Simulation summary

Q: What does r2SCAN+D3 give for amorphous As21Sb13Ge6S60 (remark: a learned potential made the glass)?
A: The computed gap without tail states is 2.085 eV.

Task: estimate the HSE06 hybrid DFT result for a-Ge40Si7Se53 (remark: a learned potential made the glass).
Answer: computed gap without tail states 1.997 eV

Task: estimate the HSE06 hybrid DFT result for a-Ge31As14Si14Se32.8S8.2 (remark: a learned potential made the glass).
Answer: computed gap without tail states 1.901 eV

Task: estimate the HSE06 hybrid DFT result for a-Sb22Ge19Se59 (remark: a learned potential made the glass).
Answer: computed gap without tail states 1.989 eV

Task: estimate the r2SCAN+D3 result for a-As31Sb15Se54 (remark: a learned potential made the glass).
Answer: computed gap without tail states 1.582 eV